First-principles data

sodium vanadium nitride (Na3V6N11) (P4bm), at 4 GPa
functional: DFT (PBEsol)
electron effective mass: 1.41 m_e

strontium bismuth titanium oxide (SrBi2TiO6) (R32)
functional: r2SCAN meta-GGA
electron effective mass: 0.93 m_e

ordered Cd0.5Zn0.5S (P3m1), +3% biaxial strain in the (10-10) plane
functional: vdW-DF-C09
electron effective mass: 0.13 m_e

cubic BaTiO3 (Pm-3m), +1% uniaxial strain along [110]
functional: GLLB-SC
electron effective mass: 0.78 m_e
measured: unstrained BaTiO3 (P4mm): electron mass = 6.5 m_e

Tl2BrI (P4/mmm)
functional: BLYP
electron effective mass: 0.39 m_e

AsGa3P2 (P3m1), +3.6% shear strain between [1-100] and [0001]
functional: DFT (PBEsol)
electron effective mass: 0.18 m_e

ordered Ga0.75Al0.25N (P3m1), +1% biaxial strain in the (0001) plane, other dimensions held
functional: GLLB-SC
electron effective mass: 0.23 m_e

O7Y2Zr2 pyrochlore, -2.4% biaxial strain in the (001) plane
functional: r2SCAN meta-GGA
electron effective mass: 0.75 m_e